HSE06 run on intermetallic WNi2 (space group Immm), (110)-oriented surface, film thickness 4.2 Å (remark: doubtful: it includes the strain energy of another functional's geometry) finished: surface energy = 2.54 J/m²
PBEsol run on RuWO5 (space group Pmma), (100) surface, 3.8 Å film finished: surface energy = 0.70 J/m²
HSE12s run on Fe4PtNi (space group Pmmm), (110) surface, 6.2 Å film (remark: doubtful: it includes the strain energy of another functional's geometry) finished: surface energy = 1.49 J/m²
PBEsol run on intermetallic Ta3WMo2 (space group Cmmm), (100)-oriented surface, film thickness 4.6 Å finished: surface energy = 2.92 J/m²
HSE06 run on Cd5S3Te2 (space group R3m), (11-20) surface, 8.6 Å film finished: surface energy = 0.23 J/m²
PBEsol run on Cs2UBr6 (space group Fm-3m), (111) surface, 6.4 Å film finished: surface energy = 0.05 J/m²
r²SCAN+SOC run on intermetallic Pt2Sn3 (space group R-3c), (10-11)-oriented surface, film thickness 5.6 Å (remark: doubtful: it includes the strain energy of another functional's geometry) finished: surface energy = 0.78 J/m²
r²SCAN+SOC run on TcRb2Cl2I4 (space group C2/m), (110)-oriented surface, film thickness 12.2 Å (remark: doubtful: it includes the strain energy of another functional's geometry) finished: surface energy = 0.07 J/m²
HISS+SOC run on intermetallic LaPtInGa2 (space group P4/nmm), (100)-oriented surface, film thickness 6.6 Å (remark: doubtful: it includes the strain energy of another functional's geometry) finished: surface energy = 1.14 J/m²
HSE06 run on intermetallic AuCuNi3Sn2 (space group Cm), (010)-oriented surface, film thickness 9.8 Å (remark: doubtful: it includes the strain energy of another functional's geometry) finished: surface energy = 1.10 J/m²
PBEsol run on Ta3Mo3C4 (space group P4mm), (110) surface, 4.4 Å film finished: surface energy = 1.99 J/m²
HSE12 run on hexagonal ZrO (space group P-62m), (10-11) surface, 10.4 Å film (remark: doubtful: it includes the strain energy of another functional's geometry) finished: surface energy = 1.69 J/m²
HSEsol run on tungsten titanium oxide WTiO4 (space group P21212), (100)-oriented surface, film thickness 9.3 Å (remark: doubtful: it includes the strain energy of another functional's geometry) finished: surface energy = 0.89 J/m²
PBEsol run on NaPoSe2 (space group I41/amd), (110) surface, 8.4 Å film finished: surface energy = 0.36 J/m²
r²SCAN+SOC run on intermetallic Nb3Rh (space group Fm-3m), (110)-oriented surface, film thickness 6.8 Å finished: surface energy = 2.44 J/m²
HSE06 run on intermetallic La3RhIn3Sn2 (space group P-62m), (10-10)-oriented surface, film thickness 6.6 Å (remark: doubtful: it includes the strain energy of another functional's geometry) finished: surface energy = 0.86 J/m²
HSE06 run on intermetallic MgSc2Hf (space group P4/mmm), (110)-oriented surface, film thickness 11.3 Å (remark: doubtful: it includes the strain energy of another functional's geometry) finished: surface energy = 1.32 J/m²
r²SCAN+SOC run on tantalum ruthenium germanide TaRu2Ge (space group I4/mmm), (100)-oriented surface, film thickness 4.1 Å finished: surface energy = 2.33 J/m²
r²SCAN+rVV10 run on intermetallic TiNi5Cu2 (space group I4/mmm), (100)-oriented surface, film thickness 3.6 Å finished: surface energy = 2.62 J/m²
PBEsol run on lanthanum gold sulfide LaAuS2 (space group C2/m), (010)-oriented surface, film thickness 4.6 Å finished: surface energy = 0.45 J/m²
r2SCAN run on TaYN2O (space group Pmc21), (010)-oriented surface, film thickness 12.2 Å finished: surface energy = 0.96 J/m²
AM05 run on intermetallic ZrAuGa (space group P63mc), (11-20)-oriented surface, film thickness 4.4 Å (remark: doubtful: it includes the strain energy of another functional's geometry) finished: surface energy = 1.69 J/m²
HSE06 run on intermetallic Ru4FeGa5 (space group P4/mmm), (101)-oriented surface, film thickness 11.7 Å (remark: doubtful: it includes the strain energy of another functional's geometry) finished: surface energy = 2.28 J/m²
PBEsol run on CaPtH4 (space group Immm), (100) surface, 5.8 Å film finished: surface energy = 0.69 J/m²
PET-MAD-S 1.6+D3(BJ) (machine-learned potential) run on TiSiC2 (space group R3m), (11-20) surface, 7.9 Å film (remark: doubtful: the cells may differ in a second way, such as a distortion that only some of them made, so their differences needn't come from the stated change) finished: surface energy = 2.41 J/m²
r²SCAN+rVV10 run on strontium palladium silicide SrPdSi (space group P213), (001)-oriented surface, film thickness 13.0 Å (remark: doubtful: it includes the strain energy of another functional's geometry) finished: surface energy = 1.30 J/m²
LDA+U run on nickel titanium oxide NiTi2O5 (space group Cmcm), (001)-oriented surface, film thickness 9.8 Å (remark: doubtful: it includes the strain energy of another functional's geometry) finished: surface energy = 1.81 J/m²
PET-MAD-S 1.6 (machine-learned potential) run on BaAg2AlSe4 (space group I222), (100) surface, 10.4 Å film (remark: doubtful: a label or description may not fit the structure that was computed) finished: surface energy = 0.41 J/m²
PBEsol run on Mg2SSe (space group Pmmn), (010)-oriented surface, film thickness 10.6 Å finished: surface energy = 0.43 J/m²
PBEsol run on intermetallic Sc4PdCu2Ga (space group R-3m), (10-10)-oriented surface, film thickness 6.6 Å finished: surface energy = 1.58 J/m²
sX-LDA run on NaLiBe2As2 (space group P-3m1), (11-20) surface, 5.7 Å film (remark: doubtful: it includes the strain energy of another functional's geometry) finished: surface energy = 0.92 J/m²
HSE06 run on barium yttrium oxide Ba2Y2O5 (space group C2/m), (010)-oriented surface, film thickness 4.3 Å finished: surface energy = 0.47 J/m²